First-principles data

Calculations on a neutral tellurium monovacancy (V_Te) in Al2Mg2Se3Te2 in No. 164 (pure-element reservoirs, 63-atom supercell) with LDA yield a formation energy E_f of 2.96 eV.
With r2SCAN-L, we obtain for a neutral Se vacancy in Cd5S3Se2 in Immm (30-atom cell, from the pure elements) (remark: doubtful: it includes the strain energy of another functional's geometry) a formation energy E_f of 2.40 eV.
With PET-OMat-S+D3(BJ) (machine-learned potential), we obtain for a neutral tellurium monovacancy (V_Te) (site 1 of 6) in Cd4HgTe6Zn in No. 8 (pure-element reservoirs, 36-atom supercell) a formation energy E_f of 2.43 eV.
Calculations on a neutral indium-on-aluminum antisite defect (In_Al) (next to 3 As and 1 P) in AlAsIn3P3 in No. 8 (pure-element reservoirs, 32-atom supercell) with LDA (remark: doubtful: it includes the strain energy of another functional's geometry) yield a formation energy E_f of 0.63 eV.
With HSE06, we obtain for a neutral tin-on-antimony antisite defect (Sn_Sb) in As3Cd2SbSn2 in No. 5 (pure-element reservoirs, 32-atom supercell) (remark: doubtful: it includes the strain energy of another functional's geometry) a formation energy E_f of 1.04 eV.
Calculations on a neutral hafnium monovacancy (V_Hf) in Fe4HfTa in No. 216 (pure-element reservoirs, 24-atom supercell) with HSE06 (remark: doubtful: it includes the strain energy of another functional's geometry) yield a formation energy E_f of 3.78 eV.
With r2SCAN+D3(BJ), we obtain for a neutral tellurium monovacancy (V_Te) (site 1 of 3) in AsSb3Te3 in No. 12 (pure-element reservoirs, 42-atom supercell) (remark: doubtful: it includes the strain energy of another functional's geometry) a formation energy E_f of 1.80 eV.
With MACE-MPA-0 (machine-learned potential), we obtain for a neutral oxygen monovacancy (V_O) (site 2 of 4) in GeO8Ti3 in No. 115 (pure-element reservoirs, 48-atom supercell) a formation energy E_f of 4.44 eV.